At the PBEsol ΔSCF on r2SCAN geometries level, fluorine replacing oxygen paired with hafnium replacing aluminum (FO–HfAl) in α-Al₂O₃ (charge -2, atom: Hf with 5 O at 2.08 to 2.46 Å, 1 F at 2.18 Å and 1 Al at 2.60 Å, part of the defect) (remark: such values missed their lab check, which had only other elements; the frozen core may make Hf's shifts 10 to 20% too large) shows a Hf 4f core-level shift with respect to Hf_Al in the +1 charge state of -3.78 eV.
According to RPBE//rev-vdW-DF2, the reaction NiCl2* + Al* → AlCl* + NiCl* on Al-terminated Ni2Al3(10-11) (remark: this method puts whole depositions too far uphill) has a ΔE_rxn (species adsorbed separately) of -0.17 eV.
At the RPBE + harmonic transition-state theory on rescaled rev-vdW-DF2 geometries and vibrations level, near-surface diffusion of atomic O into the Ru(101̄0) slab (initial state: most stable surface site, final state: most stable subsurface site down to 2.15 Å, moving atom: the most weakly adsorbed of 3 O per cell (4.3 nm⁻²), others remain adsorbed) (remark: not checked against measurements; rough, as the saddle is mainly a motion of other atoms; the saddle leads to a state with another adatom moved) shows a log₁₀(k/s⁻¹) at 200 °C of -23.2, a log₁₀(k/s⁻¹) at 300 °C of -16.8 and a log₁₀(k/s⁻¹) at 400 °C of -12.3.
At the ωB97X-D3(BJ) level, gaseous ScCl2(NEt2)⁻ (doublet, anion of: dichloro(diethylamido)scandium) shows a ZPE of 3.800 eV.
According to RPBE, fluorine at the coincidence-lattice interface of iridium (111) with the (0001) face of β-phase Si₃N₄ (1 solute per 1.60 nm², 25:3 surface unit cell match, twist angle 30°, Si₃N₄ strain 3.2% and 3.2%) (remark: the same calculation in r2SCAN missed its lab check; an idealized interface, with no sites tried inside the Si3N4; the fracture surfaces are metastable) has an effect of solute on work of separation, per solute atom, Rice-Wang (positive = cohesion-enhancing, negative = embrittling), Ir-side fracture surface carrying the solute of -0.03 eV.
According to HSE06 on r2SCAN+rVV10 geometries, zinc blende GaN with Be on 4.17% of the cation sites and Ti on 4.17% of the cation sites (stress-free, one quasi-random Ga44Be2Ti2N48 cell) (remark: this method missed its lab check) has a calculated energy gap (counting any defect levels) of 3.19 eV.
At the PBEsol on HSE06 geometries level, yttrium replacing aluminum paired with zinc replacing aluminum (YAl–ZnAl) in w-AlN (charge +1, spin 1, about C1 symmetry, nucleus: Al with 4 N at 1.87 to 1.91 Å, 4.34 Å from the atom with the most spin) (remark: the isotropic part lacks core polarization) shows an isotropic hyperfine parameter a for ²⁷Al of -7.31 MHz and a ²⁷Al anisotropic hyperfine constant b (A∥ = a + 2b) of 0.42 MHz.
At the harmonic transition-state theory on rev-vdW-DF2 level, the cleavage of CC(O)CHC(C)O* into CCCHC(C)O* and O* on Al/Cu-terminated η2-CuAl(001) (setting with b shortest and a longest) (remark: this method missed its lab check on barriers; the surface itself rearranges) shows a 200 °C forward rate constant, log10(k/s⁻¹) of 3.5, a 300 °C forward rate constant, log10(k/s⁻¹) of 5.2, a 400 °C forward rate constant, log10(k/s⁻¹) of 6.5 and a base-10 logarithm of the per-site reverse rate constant in s⁻¹ at 300 °C and unit coverages of -3.5.
At the harmonic transition-state theory on r2SCAN+rVV10//rev-vdW-DF2 level, the reaction HI* → H* + I* on Al/Cu-terminated θ-CuAl2(101) (remark: the same calculation in rev-vdW-DF2 missed its lab check on barriers; the saddle is mainly another motion than the bond's breaking) shows a 200 °C forward rate constant, log10(k/s⁻¹) of 12.5, a 300 °C forward rate constant, log10(k/s⁻¹) of 12.6, a 400 °C forward rate constant, log10(k/s⁻¹) of 12.6, a base-10 logarithm of the per-site reverse rate constant in s⁻¹ at 300 °C and unit coverages of -4.3 and a log₁₀ of the surface reaction probability per collision from the gas phase at 300 °C of -0.1.
At the HISS level, a regular As-As bond with added S near the interface of Al2O3 on As-terminated In0.5Ga0.5As(001) (1.2 Å into the In0.5Ga0.5As from interface 1, the upper As-terminated (001) face of In0.5Ga0.5As against Al2O3) (remark: one site in one model; the passivant doesn't stay bonded at the defect; includes a wider rearrangement of the stack; not checked against measurements) shows a detachment energy of sulfur as a free atom, with the charge state staying at +2 of 3.54 eV, a detachment energy of sulfur as a free atom, with the charge state staying at +1 of 3.65 eV, a detachment energy of sulfur as a free atom, with the charge state staying at 0 of 3.32 eV, a binding energy relative to an isolated S atom (positive if bound) with the Fermi level at the valence band maximum of In₀.₅Ga₀.₅As of 3.65 eV, a S binding energy relative to the gas-phase atom (positive when bound, EF midway between the VBM and CBM of In₀.₅Ga₀.₅As) of 3.32 eV and a binding energy relative to an isolated S atom with the Fermi level at the conduction band minimum of In₀.₅Ga₀.₅As (positive = bound) of 3.32 eV.
At the PBE0-D3(BJ)//ωB97X-D3(BJ) level, the gas-phase abstraction VCl4 + CH3 → VCl3 + CH3Cl (remark: the same calculation in ωB97M-V missed its lab check on transition metals' reaction enthalpies) shows an enthalpy of reaction at 298 K of -62.7 kJ mol⁻¹.
At the HSE06-D3(BJ) on r2SCAN+rVV10 geometries level, the SnSSe-on-HfSe₂ bilayer with the SnSSe layer ordered S-Sn-Se upward, in the intermediate stacking midway between AbC AcB and AbC BaC (site order bottom to top, uppercase = anion, coherently strained layers) (remark: not checked against measurements) shows a potential step (top vacuum minus bottom vacuum) of 294.2 mV.